Simulation summary

* 2H-WS2 (P6_3/mmc), point defect Na(i): HSE06 nearest-neighbor Na-S distance (charge state +1) 2.55 angstrom